Computed values

DFT-PBEsol predicts that Ta5Nb2Co6 (10-11) [#166] (12.6 Å thick layer) has a surface energy per unit area of 3.2 J m⁻².
DFT-PBEsol gives CoCu5Al (100) [#107] (3.9 Å thick layer) a surface energy per unit area of 1.9 J m⁻².
MACE-MPA-0 (machine-learned potential) predicts that the (010) surface of CoPdAu2Sn4 [C2/m] (8.3 Å film) has a surface energy per unit area of 0.8 J m⁻².
PET-OMat-S (machine-learned potential) gives Fe3Pt2Pd (001) [#10] (13.0 Å thick layer) a surface energy per unit area of 1.7 J m⁻².
DFT-PBEsol gives CaCu9Cd2 (100) [#127] (12.4 Å thick layer) a surface energy per unit area of 1.5 J m⁻².
r2SCAN+SOC gives Mg4AuZn3 (10-10) [#166] (6.6 Å thick layer) (remark: doubtful: it includes the strain energy of another functional's geometry) a surface energy per unit area of 1.0 J m⁻².
DFT-HSE06 gives VIr5 (100) [#65] (7.6 Å thick layer) (remark: doubtful: it includes the strain energy of another functional's geometry) a surface energy per unit area of 3.6 J m⁻².
DFT-HSE06 gives RuSn2 (100) [#140] (15.9 Å thick layer) (remark: doubtful: it includes the strain energy of another functional's geometry) a surface energy per unit area of 1.3 J m⁻².